Computed values

When Nb2Cu2GeSi in P4mm, #99 is calculated with r²SCAN, the L* is 76, the colour parameter a* is 4, the CIELAB b* is -1 and the C*_ab is 4.